{"compound": "Sr2MnZnO2Se2", "space_group": "Cm, no. 8", "method": "LDA+U", "total magnetic moment per atom [μB/atom]": 0.00}
{"compound": "BaHgS2", "space_group": "R-3m, no. 166", "method": "PBEsol", "mh* (harmonic average over directions) [mₑ]": 0.799, "shear modulus (VRH average) [GPa]": 2.97, "polycrystalline Young's modulus (Hill) [GPa]": 8.61, "elastic stiffness c11 [GPa]": 29.98, "elastic stiffness c12 [GPa]": 20.67}
{"compound": "CdLa3O", "space_group": "Pm-3m, no. 221", "method": "AM05", "wavenumber of the lowest-lying optical phonon at the Brillouin zone centre (negative if imaginary) [cm-1]": 71.49}
{"compound": "ZrPt", "space_group": "Pmma, no. 51", "method": "HSE06", "wavenumber of the lowest-lying optical phonon at the Brillouin zone centre (negative if imaginary) [cm-1]": 70.32}
{"compound": "CuAl2-type Ta2Ni", "space_group": "I4/mcm", "method": "EAM (force field)", "wavenumber of the lowest-lying optical phonon at the Brillouin zone centre (negative if imaginary) [cm-1]": 75.52}
{"compound": "BaAuIn", "space_group": "P-6m2, no. 187", "method": "r2SCAN", "theoretical density [g/cm³]": 7.957, "average nearest-neighbor distance [Å]": 3.090, "lattice parameter a [Å]": 4.894, "lattice constant c [Å]": 4.518, "mean bond length between the Au site and its 3 nearest neighbours [Å]": 2.826}
{"compound": "Pt5Au", "space_group": "P2/m, no. 10", "method": "r2SCAN", "theoretical electronic band gap [eV]": 0.00}
{"compound": "LaIrSi", "space_group": "P4/nmm", "method": "PET-OMat-S (machine-learned potential)", "shear modulus (VRH average) [GPa]": 55.13, "polycrystalline Young's modulus (Hill) [GPa]": 133.6, "elastic stiffness c11 [GPa]": 201.1, "elastic stiffness c12 [GPa]": 65.98, "elastic stiffness c13 [GPa]": 21.34, "elastic stiffness c33 [GPa]": 115.5}
{"compound": "PrMn2GeSi", "space_group": "I4mm", "method": "SevenNet-0 (machine-learned potential)", "V/N [Å^3/atom]": 17.3}
{"compound": "Mg4ZnS3Se2", "space_group": "R3m, no. 160", "system": "-1% (0001) biaxial strain", "method": "r2SCAN", "energy relative to the unstrained structure [meV/atom]": 1.652, "half-trace of the in-plane stress tensor (compression negative) [GPa]": -1.143}
{"compound": "RbAlSbH", "space_group": "P3m1, no. 156", "method": "PET-OMat-S (machine-learned potential)", "V/N [Å^3/atom]": 27.7}
{"compound": "Cu2GeS2Se", "space_group": "Imm2, no. 44", "method": "M11-L", "DOS within ~0.2 eV of EF [states/eV per atom]": 0.040}